Calculated properties

DFT-HSE06 predicts that Li2PbGeS4 in I-42m has a computed E_g (direct) of 3.09 eV. DFT-r2SCAN predicts that tetragonal NaLi4F5 in I4/mmm, no. 139 has a heat of formation of -3.08 eV/atom. DD-RSH-CAM with spin-orbit coupling predicts that tetragonal Na2Ba2OTe2 in I4/mmm, no. 139 has an offset of the lowest direct gap above the band gap calculated with DD-RSH-CAM of 0.01 eV. DFT-HSE06 predicts that rhombohedral LuGaO3 in R-3, no. 148 has a computed E_g (direct) of 5.78 eV.